Calculated properties

[DFT (PBEsol)] ordered Ta0.25Nb0.75S2, two-dimensional crystal: work function = 6.1 eV
[DFT (PBE)] NiBi2 (space group C2/m), (001) surface plane, 16.4 Å film: work function = 4.0 eV
[DFT (PBEsol)] CsC8 (space group P6/mmm), (10-10) surface plane, 4.3 Å film: work function = 4.2 eV
[DFT (PBE)] EuGe2-type CaSi2, (11-20) surface plane, 9.7 Å film: work function = 3.9 eV
[MS2] NbC, (001) film, about 11 Å thick, with Ta for the outermost Nb: work function = 3.7 eV
[DFT (PBE)] Fe2NiO3, thin (001)-oriented layer, about 13 Å thick, with Cr for the outermost Fe (remark: doubtful): work function = 2.7 eV
[DFT (PBEsol)] TiTaGe2 (space group Amm2), (010) surface plane, 7.5 Å film: work function = 3.8 eV
[DFT (PBE)] TiB (space group Pnma), (001) surface, 4.5 Å film: work function = 3.8 eV